Calculated properties

Task: estimate the DSH result for Br3 Cl1 K1 O1 V1 (space group P1, triclinic) (-0.75% biaxial strain parallel to (001)).
Answer: calculated minimum direct energy gap 3.552 eV

Q: What does r²SCAN+rVV10 give for Be3 Cd2 S1 Te4 (space group R3m, rhombohedral) (remark: doubtful: it includes the strain energy of another functional's geometry)?
A: The formation energy is -0.48 eV atom⁻¹.

Task: estimate the r²SCAN result for Zn2AlBiO6 (space group R3) (-3% biaxial strain in the (11-20) plane).
Answer: strain energy per atom 17.96 meV per atom and average in-plane normal stress (+ tensile, − compressive) -9.268 GPa

Q: What does GGA-PBEsol give for CuAu-ordered Ga₀.₅Al₀.₅N (space group P4̄m2, tetragonal)?
A: The formation energy is -1.06 eV atom⁻¹.

Q: What does HSE give for Br4 I2 K2 Te1 (space group I4/m, tetragonal) (+3% biaxial strain in (001), no Poisson relaxation)?
A: The calculated band gap is 2.45 eV.

Q: What does MACE-MPA-0 (machine-learned potential) give for ordered K₁.₅Rb₀.₅AgSb (space group Pm, monoclinic)?
A: The lowest zone-center optical phonon frequency (negative if imaginary) is 51.68 cm⁻¹.

Task: estimate the r²SCAN result for ordered In₀.₂Ga₀.₈Sb (space group I4̄m2, tetragonal).
Answer: lowest zone-center optical phonon frequency (negative if imaginary) 39.92 cm⁻¹

Task: estimate the PBEsol+DMFT result for Mo1 Se4 Zr1 (space group P6̄m2, hexagonal) (remark: doubtful: differences from other cells or methods may come from unequal k-meshes, smearings or other settings).
Answer: quasiparticle mass renormalisation 1.023